Simulation summary

Na₂KSb, (110) surface slab, about 8 Å thick, with lithium in place of the outermost sodium by GGA-PBEsol -> valence band maximum below the vacuum level 3.44 eV
Na2CN2 in C2/m, (010) surface, 19.8 Å film by GGA-PBEsol -> valence band maximum below the vacuum level 4.42 eV
PdSeO3, neutral Pd-on-Se antisite in a sheet, 40-atom cell by r²SCAN (remark: doubtful) -> valence band maximum below the vacuum level 5.37 eV
Co2P2O7 in P21/c, (010) surface, 9.7 Å film by HISS (remark: not the ground state) -> valence band maximum below the vacuum level 8.57 eV
monoclinic SnCdAsSb (010) in Cc, 9.0 Å slab by HSEsol -> valence band maximum below the vacuum level 5.18 eV
SrSn2Se3, (010) film, about 11 Å thick (on the ordered crystal's own axes), with Te for the outermost Se by WC -> valence band maximum below the vacuum level 4.50 eV
SrHN in I4mm, (110) surface, 15.9 Å film by GGA-PBEsol -> valence band maximum below the vacuum level 2.40 eV
monoclinic RuBa₂O₂Se₂ (010) in C2/m, 10.0 Å slab by r²SCAN -> valence band maximum below the vacuum level 2.85 eV